{"compound": "hexagonal lanthanum oxide", "space_group": "P-3m1, no. 164", "system": "defect pair of yttrium at the lanthanum position and nitrogen at the oxygen position (Y_La–N_O), charge 0, spin 1/2, on the O site with 6 La at a mean 2.73 Å, about Cs symmetry, nucleus: La with 6 O at 2.35 to 2.73 Å and 1 N at 2.87 Å, 2.87 Å from the atom with the most spin", "method": "DD-PBE0 on HSE06 geometries", "remark": "the isotropic part lacks core polarization", "isotropic ¹³⁹La hyperfine coupling a [MHz]": -13.1, "axial ¹³⁹La hyperfine coupling b (A∥ = a + 2b) [MHz]": 2.77}